Computed values

formula; space group; theory; result
InSnZr; Cmcm; DFT-PBEsol; formation energy -0.4 eV/atom
Hf3N8Sc2Zr3; Fmmm; PET-OMat-S (machine-learned potential); volume 12 Å³/atom